First-principles data

Crystal	Space group	System	Theory	Remark	net spin magnetic moment per cell [μ_B]	Largest atomic spin magnetic moment [μ_B]
monoclinic GeN4Si2	#6	neutral vacancy on the N sublattice (V_N) (site 8 of 8), 28 atoms per supercell	DFT-PBEsol	doubtful	0.457	0.100
tetragonal Cr2MnO4	#109	Cr-site Pd (Pd_Cr), 1/8 substitution	DFT (LDA)	-	1.997	3.964
rhombohedral ordered Mg0.5Zn0.5O	#166	neutral vacancy on the Mg sublattice (V_Mg), in-plane biaxial strain of +2.4%, (0001) orientation (pseudocubic {111}), 28-atom simulation cell	DFT (LDA)	doubtful: the moment doesn't fit the electron count, so bands are partly filled on this k-mesh	1.774	0.140
SiS2	P21/c	B substituting for Si, 1 in 12	vdW-DF-cx	-	1	0.270